First-principles data

[DFT (r2SCAN)] YSc4AlN6 (space group C2/m), neutral Sc vacancy (site 2 of 2), 36-atom cell (remark: doubtful: the moment doesn't fit the electron count, so bands are partly filled on this k-mesh): net spin magnetisation per cell = 1.439 μ_B, maximum local spin moment = 0.301 μ_B
[hybrid DFT (HSE06)] Mo3WSe6Te2 (space group Cm): calculated largest gap near E_F = 1.084 eV, calculated gap between the highest occupied and lowest unoccupied levels = 1.084 eV
[AM05] Au3Pd (space group P6_3/mmc), Co_Pd center, 1 in 6 (remark: doubtful: it includes the strain energy of another functional's geometry): ΔE_sub = 1.2 eV
[PBEsol+DMFT] MgZrPd2 (space group Fm-3m), (110) surface, 4.6 Å film: largest long-lived d-shell local moment in the paramagnetic state = 0.012 μ_B, largest instantaneous d-electron local moment = 0.706 μ_B, quasiparticle mass enhancement 1/Z = 1.007